Calculated properties

Si: silicon with 1 C, 1 O and 1 H added, in charge state −1, structure 9a03c3 by r2SCAN -> total energy change from the initial state -2.45 eV